DFT results

r²SCAN run on YScAl in I4/mmm, species: N2 O2 finished: energy given off on taking up N2 = 9.56 eV per molecule, mass that the first step takes up as N2 = 2.9 %, energy given off on taking up O2 = 13.24 eV per molecule, mass that the first step takes up as O2 = 3.3 %